DFT results

We ran HSE06+SOC on triclinic CuAg2AsO4 (space group No. 1) and found that its undoped Seebeck coefficient with scattering by density of states (600 K) is -924 μV/K and its undoped Seebeck coefficient with scattering by density of states (900 K) is -629 μV/K.
When monoclinic In6S7 (space group No. 11) (calculated at 300 K) is calculated with DFT-r2SCAN, the frequency below which heat is carried (50%) is 41 cm-1 and the frequency below which heat is carried (90%) is 177 cm-1.